Computed values

PBE+D3(BJ) run on Ge3HSr5 [I4/mcm], fixed Ca5Ge3H cell (remark: doubtful) finished: density of states within about 0.4 eV of the Fermi energy = 0.448 states/eV per atom
PET-OMAD-S (machine-learned potential) run on CN2Nb2V [P3m1] (remark: without LO-TO splitting) finished: highest-frequency Γ mode without LO–TO splitting = 664 cm⁻¹